When Ti3W3Al2C4 (space group P3m1) (-0.8% uniaxial strain along [0001]) is calculated with PBEsol, the computed bandgap energy is 0.00 eV. We ran B1WC on trigonal BiSb5Se6Te3 (space group P3m1) and found that its computed bandgap energy is 1.06 eV. We ran TPSSh on rhombohedral Sb2Se2Te (space group R-3m) and found that its computed bandgap energy is 0.81 eV. When SnBr2I2 (space group C2/c) (at 1.5 GPa) is calculated with rev-vdW-DF2, the computed bandgap energy is 1.53 eV. When monoclinic gallium aluminum arsenide Ga3Al5As8 (space group Cm) is calculated with PBEsol, the computed bandgap energy is 0.98 eV. We ran r2SCAN on Sc2AuGa3 (space group P3m1) (+5.4% shear strain between [0001] and [11-20]) and found that its computed bandgap energy is 0.00 eV. When tetragonal SrMoPO2 (space group P4/mmm) is calculated with optB88-vdW, the computed bandgap energy is 0.00 eV. When cubic intermetallic CoAuAl (space group F-43m) is calculated with SOGGA (remark: not the ground state), the computed bandgap energy is 0.00 eV. When rhombohedral PtZr3S6Se2 (space group R-3m) (ε_[0001] = +1.6%, uniaxial) is calculated with HSE06, the computed bandgap energy is 1.11 eV. We ran HSE06+D3 on tetragonal carbon ditelluride (CTe2) (space group P42/mnm) (at 0.5 GPa) and found that its computed bandgap energy is 1.63 eV. We ran HSE06 on magnesium metasilicate post-perovskite and found that its computed bandgap energy is 7.10 eV. In experiments on MgSiO3 (enstatite, Pbca), the band gap is 8.8 eV (300 K, normal-incidence specular reflectance). When orthorhombic zirconium palladium silicide Zr2PdSi2 (space group Immm) (at 1.5 GPa) is calculated with optB88-vdW, the computed bandgap energy is 0.00 eV. We ran PBE0 on tetragonal silica (SiO2) (space group I41/amd) and found that its computed bandgap energy is 9.22 eV. Measurements on SiO2 (quartz, P3121) find a band gap of 9.0 eV (approximate). We ran revM11 on CsSnBr3 (space group P4/mbm) and found that its computed bandgap energy is 5.67 eV. We ran HISS on tetragonal molybdenum germanide Mo5Ge3 (space group I4/mcm) (ε_[001] = -1.5%, uniaxial) and found that its computed bandgap energy is 0.00 eV. Measurements on unstrained Mo5Ge3 (I4/mcm) find a band gap of 0 eV (metallic, no gap). We ran DD-r2SCANH on monoclinic francium yttrium lutetium sulfide Fr3YLu2S6 (space group C2/m) (at 1 GPa) and found that its computed bandgap energy is 3.65 eV. We ran LAK on tetragonal barium platinum germanide BaPtGe3 (space group I4mm) and found that its computed bandgap energy is 0.00 eV. We ran DD-r2SCANH on trigonal CsPdO6Br (space group P312) (+2.25% biaxial strain parallel to (11-20)) and found that its computed bandgap energy is 3.81 eV. When trigonal yttrium manganese oxide YMn2O6 (space group P-31m) is calculated with TASK, the computed bandgap energy is 0.00 eV. We ran HSE06 on orthorhombic intermetallic TiNbCo2Cu (space group Pmc21) and found that its computed bandgap energy is 0.00 eV. When orthorhombic octasulfur monoxide (S8O) (space group Pca21) is calculated with LMBJ, the computed bandgap energy is 3.11 eV. When tetragonal hafnium titanium molybdenum silicide HfTi4MoSi4 (space group P4/m) (ε_[110] = +2.4%, uniaxial) is calculated with r2SCAN, the computed bandgap energy is 0.00 eV. We ran evGW0@r2SCAN on orthorhombic Cs3H2F (space group Cmcm) and found that its computed bandgap energy is 5.37 eV. We ran HSE06 on monoclinic intermetallic Mo5Ag2 (space group C2/m) and found that its computed bandgap energy is 0.00 eV. We ran HSE06 on tetragonal intermetallic TiMo2Al2 (space group P4/mbm) (-2.4% biaxial strain parallel to (110)) and found that its computed bandgap energy is 0.00 eV. When C32H16O6 (space group P21/c) (at 3 GPa) is calculated with M06-SX, the computed bandgap energy is 1.66 eV. We ran HSE06 on trigonal beryllium mercury sulfide BeHg4S5 (space group P3m1) and found that its computed bandgap energy is 0.67 eV. When trigonal Ta2Sn2S7Se (space group P3m1) is calculated with optB86b-vdW, the computed bandgap energy is 0.00 eV. When monoclinic indium monoselenide (InSe) (space group C2/m) (-1.5% biaxial strain parallel to (100)) is calculated with r2SCANh (remark: doubtful: the step to a band edge, which was taken from another method's bands, may not hold here), the computed bandgap energy is 2.10 eV. In experiments on unstrained InSe (phase not stated), the band gap is 1.32 eV (0 K). When ZrIrAs (space group P42/mmc) is calculated with mTASK, the computed bandgap energy is 0.00 eV. We ran HSE06 on Ba2Ag2Bi2Se3S3 (space group Pm) and found that its computed bandgap energy is 1.73 eV. We ran HISS on monoclinic silver gold antimonide Ag2AuSb4 (space group C2/m) (+1% (001) biaxial strain, out-of-plane dimension fixed) and found that its computed bandgap energy is 0.00 eV.